Calculated properties

free-standing (112) slab of tetragonal (P42/nmc) HfO2 with 8 cation layers, planes indexed using lattice constants 3.6, 3.6, 5.2 Å, after adsorption of 1 HF on each face of the 36 Å² cell | r2SCAN+rVV10 (remark: not checked against measurements; it may have no barrier to the lower form; only metastable) | specific surface energy (mean of both faces, relative to the crystal and free HF at 0 K): 0.69 J m-2 | E − E_ref (ref.: bulk monoclinic P21/c with isolated HF at 0 K): 324.6 meV per cation | integral adsorption energy per HF, starting from the uncovered film (negative for exothermic uptake): -3.163 eV | E_rel with respect to the lowest minimum located for this film: 48 meV per cation
vacuum-separated ZrO2 (011) slab containing 6 cation layers and constructed from the monoclinic structure (space group P21/c), before adsorption | r2SCAN+rVV10 (remark: not checked against measurements) | specific surface energy (mean of both faces): 1.79 J m-2 | ΔE vs. bulk monoclinic (P21/c): 708.4 meV per cation | absolute vacuum-level difference between the two surfaces: 0.00 eV
free-standing (110) slab of tetragonal (P42/nmc) Hf0.5Zr0.5O2 with 6 cation layers, orientation referred to a 3.6 Å × 3.6 Å × 5.2 Å cell, cation planes alternately Hf and Zr, 2 surface O replaced 1:1 with NH per 26 Å² on each face | r2SCAN+rVV10 (remark: not checked against measurements; it may have no barrier to the lower form; only metastable) | specific surface energy (mean of both faces, relative to the crystal and free NH3 and H2O at 0 K): 3.27 J m-2 | energy measured from bulk monoclinic (P21/c) and reservoirs of free NH3 and H2O at 0 K: 987.1 meV per cation | reaction energy ΔE per replacement of O with NH on the pristine film, consuming NH3 and releasing H2O (negative if favourable): 0.882 eV | E_rel with respect to the lowest minimum located for this film: 77 meV per cation